- 2H-WS2, interstitial N (N_i): DD-RSH-CAM nearest-neighbor N-S distance (charge state 0) 1.65 Å, nearest-neighbor N-S distance (charge state -1) 1.67 Å
- gas-phase reaction W(NtBu)2(NMe2)2 + HF → W(NtBu)2F(NMe2) + HNMe2: PBE0-D3(BJ) (remark: not checked against measurements) ΔH(298 K) of reaction -49.5 kJ/mol, entropy change of the reaction at 298 K and 1 bar 25 J/(mol K)
- Langmuir–Hinshelwood step AlH3Br* + MoO2Br* → MoHO2Br* + AlH2Br* on Mo(110): RPBE//rev-vdW-DF2 (remark: this method puts whole depositions too far uphill; a bond is so stretched that an adsorbate may be little more than its pieces) ΔE of reaction with adsorbates at infinite separation -0.21 eV
- δ-ZnCl2(100), ligand transfer Cl* + H(Me2amd) → Me2amd* + HCl (Me2amd = N,N'-dimethylacetamidinate), which hands Me2amd to a top Zn atom (originally bonded to 4 Cl), 1.82 nm² cell: RPBE//r²SCAN+rVV10 (remark: not checked against measurements) ΔE_ads before reaction (negative if bound) -0.04 eV, energy change of reaction at infinite separation of reactants and products, using the lowest-energy form of the surface found 1.02 eV
- bare W(110), ordered monolayer of the sulfonic acid C6H6O3S (R-SO3H → RSO3* + ½ H2, R = phenyl), 4.04 molecules per nm², 2 per cell: r²SCAN+rVV10 on rev-vdW-DF2 geometries (remark: this kind of calculation missed its lab check; such changes were mostly too negative) ΔWF upon coating -3.38 eV
- O vacancy in an Mo(110)/monoclinic HfO2(010)/Mo(110) stack with 5.6 more O per nm², in monoclinic HfO2, 4.7 Å from the outermost electrode layer at interface 2, site with 3 Hf nearest neighbours, areal density 9.4×10¹³ cm⁻²: LAK (remark: one site in one model; not checked against measurements) formation energy with the electron reservoir at the electrode Fermi level and O2 molecules as the atomic reservoir 6.63 eV, scavenging energy for moving this site's O to an interstitial site inside the electrode (negative = favourable) 5.96 eV, reaction energy for moving this site's oxygen atom to the nearer interface (negative = exothermic) 2.83 eV
- alpha-Al2O3, Cr-on-Al substitution (Cr_Al), μ_i = μ_i(pure element) for every species: HSE06 hybrid DFT (remark: a hybrid suits this metal reservoir poorly; not checked against measurements) defect formation energy at the valence band maximum (q = -2) 15.82 eV
- aqueous cleavage of the Ta-N bond of TaO(OH)2-NHTaO(OH)2 (a cluster model of the oxidised surface of a nitride of Ta) by HO2⁻ (keeping its O-O bond), extra explicit waters: 3, etchant: 1 M, path: new group binds to the metal first: r²SCAN-D4/SMD//B3LYP-D4 (remark: this method missed its lab check; the change with temperature is unreliable; a lower path may exist; the metal has fewer neighbors than in many solids, so may react far more easily than its film; the metal may hold too few waters; ωB97M-V's barriers on metals are below measured ones; forms with a further bridge, which can be much lower, were left out) common logarithm of the transition-state theory (TST) rate per bond per second in 1 molar etchant at 80 °C 4.6
- Si2H6(ads) on Cl-precovered Rh(111) with an Cl areal density of 4.0 × 10^14 cm⁻², slab cell with a surface area of 1.01 nm²: rev-vdW-DF2 (remark: it may split as it lands) minimum adsorbate–surface H–Rh distance 1.80 Å, length of the longest Si-H bond within the adsorbed species 1.55 Å, internal Si-Si bond length of the adsorbate 2.36 Å
- GeI4(s), molecular crystal, space group Pa-3, 8 formula units per primitive cell, hypothetical packing copied from the Si analogue: PBE0-D4//rev-vdW-DF2 (remark: the same calculation in rev-vdW-DF2 missed its lab check on differences between like compounds) E_sub (no ZPE or thermal corrections) 100.4 kJ/mol, sublimation enthalpy ΔH_sub at 298 K 95.5 kJ/mol, DFT-D4 dispersion term in the electronic sublimation energy 108.5 kJ/mol
- diamond cubic Si (Fd-3m), W on Si's site, in the growth that favours it most, with chemical potentials relative to the elements of -0.93 eV for W and 0 eV for Si: r²SCAN with HSE06 band edges (remark: a lower state may be missing; not checked against measurements) defect formation energy at the valence band maximum (q = +1) 4.84 eV
- neutral Si atom interacting with a neutral Sb atom in vacuum, lowest potential curve found, separated-atom asymptote set to zero: scalar-relativistic CCSD(T) (remark: not checked against measurements; the basis may hold a barely bound electron too tightly) interaction energy at a separation of 0.4 Å 2498.1 eV